Calculated properties

Calculations on the (010) surface of Ga3Al2As3Sb2 [Cm] (4.1 Å film) with HISS+SOC yield a theoretical band-gap energy of 2.32 eV.
With DFT-r2SCAN, we obtain for a neutral Cu interstitial in triclinic AuF12Sb2 [P-1, no. 2] (30-atom cell, from the pure elements) (remark: doubtful: it includes the strain energy of another functional's geometry) a defect formation energy of -1.22 eV.
Calculations on tetragonal CaCuMg [P4/nmm, no. 129] with DFT-HSE06 (remark: doubtful: it includes the strain energy of another functional's geometry) yield a formation energy of -0.09 eV per atom.
Calculations on Pt substituting for Sc in delafossite ScCuO2 [R-3m] (1 in 7) with TM yield a total magnetization of the cell of 0.999 Bohr magnetons and a maximum site-projected spin moment of 0.579 Bohr magnetons.
Calculations on a neutral Ge vacancy (site 2 of 2) in tetragonal AsGe5La8 [I-4, no. 82] (28-atom cell, from the pure elements) with MACE-MPA-0 (machine-learned potential) yield a defect formation energy of 2.31 eV.
Calculations on a Pb dopant on a Ga site in tetragonal GaSb3Zr2 [P-4m2, no. 115] (1 in 4) with DFT-HSE06 yield a DOS near EF (about ±0.4 eV) of 0.288 states/eV per atom.
Calculations on Bi substituting for Te in a sheet of Te2SeO7 (1 in 8) with DFT-r2SCAN yield a CBM depth below vacuum of 8.03 eV.
With r2SCAN+rVV10, we obtain for a sheet of TaMoS2Te2 [Pm] (1 layer) (remark: doubtful) a work function of 4.97 eV.
Calculations on tetragonal Au2Nb5Zr [P-4m2, no. 115] with OFR2 yield a DOS near EF (about ±0.4 eV) of 1.057 states/eV per atom and an enthalpy of mixing ΔH_mix from the Pm-3n end members Nb3Au and Zr3Au of 1.820 meV/atom.
Calculations on cubic AuSbSn(001) surface [P213, no. 198] (13.3 Å film) with TM (remark: doubtful: it includes the strain energy of another functional's geometry) yield an E_surf of 0.54 J m⁻².
Calculations on CaLaInGa [F-43m] with DFT-HSE06 yield a DOS near EF (about ±0.2 eV) of 0.556 states/eV per atom and an average electron speed at the Fermi level of 6.584 10⁵ m/s.
With DFT-HSE06, we obtain for a (001)-cut slab of Al2NiTi (about 12 Å thick (on the ordered crystal's own axes)) a DOS near EF (about ±0.2 eV) of 0.398 states/eV per atom.
With DFT-HSE06, we obtain for an In dopant on a Sn site (next to 3 Mg and 6 Yb) in trigonal MgSnYb [P31m, no. 157] (1 in 9) (remark: doubtful: it includes the strain energy of another functional's geometry) an energy of substitution of 0.94 eV.
Calculations on a neutral Br vacancy (site 2 of 3) in triclinic Br6Li2MnTl [P-1, no. 2] (30-atom cell, from the pure elements) with PET-OMat-S (machine-learned potential) yield a defect formation energy of 0.82 eV.
Calculations on Cu2ZnGeS2Te2 [Fmm2] with TPSS yield a DOS near EF (about ±0.4 eV) of 0.139 states/eV per atom.
Calculations on a P dopant on a Se site (site 3 of 3) in monoclinic BSc6Se5 [C2/m, no. 12] (1 in 15) with r2SCAN+rVV10 yield a DOS near EF (about ±0.4 eV) of 0.390 states/eV per atom.
Calculations on a (110)-cut slab of MnRhZr2 (about 11 Å thick, with Ni for the outermost Mn) with DFT-PBEsol yield a nearest-neighbor distance averaged over all atoms of 2.675 Å, a vertical distance between the top and bottom atoms of 9.130 Å and a substituent–host nearest-neighbor distance in the film of 2.564 Å.
With DFT-r2SCAN, we obtain for GeSnO4 [P21/c] a theoretical band-gap energy of 1.85 eV.
Calculations on a neutral N interstitial in Au5Cu3Sn8 [P3m1] (48-atom cell, from the pure elements) with r2SCAN+SOC (remark: doubtful: it includes the strain energy of another functional's geometry) yield a defect formation energy of 2.13 eV.
Calculations on a neutral Sc vacancy (site 4 of 4) in orthorhombic In3N8Sc5 [Fmm2, no. 42] (32-atom cell, from the pure elements) with DFT-r2SCAN yield a defect formation energy of 9.78 eV.
With optPBE-vdW, we obtain for a (010)-cut slab of CdSbTl (about 10 Å thick) an ionisation energy of 4.24 eV.
With PET-OMAD-S (machine-learned potential), we obtain for a neutral Hf vacancy in orthorhombic Al3Hf2Zr2 [Cmmm, no. 65] (28-atom cell, from the pure elements) a defect formation energy of 2.09 eV.
With SOGGA, we obtain for TiPt2CuAl2 [P2/m] a DOS near EF (about ±0.4 eV) of 0.451 states/eV per atom.
With DFT-PBEsol, we obtain for a (100) film of Rb2NiSb2 (about 7 Å thick (on the ordered crystal's own axes)) a cell length a of 6.293 Å, a cell length b of 14.27 Å, a nearest-neighbor distance averaged over all atoms of 2.861 Å and a vertical distance between the top and bottom atoms of 5.390 Å.
Calculations on Y4ZrSi3 [P-31m] with DFT-r2SCAN yield a DOS near EF (about ±0.4 eV) of 0.663 states/eV per atom.
With WC, we obtain for Ta5VMo4 [P4/mmm] (remark: doubtful: it includes the strain energy of another functional's geometry) a formation energy of -0.15 eV per atom.
Calculations on orthorhombic GeSi2Ti2V(100) surface [Cmmm, no. 65] (10.6 Å film) with DFT-PBEsol yield a DOS near EF (about ±0.2 eV) of 0.684 states/eV per atom.
Calculations on monoclinic CoTeY3(010) surface [P21/m, no. 11] (5.8 Å film) with HISS+SOC (remark: doubtful: it includes the strain energy of another functional's geometry) yield an E_surf of 0.94 J m⁻².
With DFT-PBEsol, we obtain for a neutral Fe vacancy in tetragonal Co2FePt [P4/mmm, no. 123] (32-atom cell, from the pure elements) a defect formation energy of 2.17 eV.
Calculations on monoclinic HfSSe2TaTe [C2/m, no. 12] with rev-vdW-DF2 yield a formation energy of -1.00 eV per atom.
With MACE-MPA-0 (machine-learned potential), we obtain for YFe4Sn6 [I-42m] an average volume per atom of 19.9 Å³ per atom.
With DFT-r2SCAN, we obtain for hcp Er(10-10) surface (6.1 Å film) (remark: doubtful) a work function of 3.09 eV. In the lab, Er (A3 (hcp), P63/mmc) shows a work function of 3.12 eV (thermionic).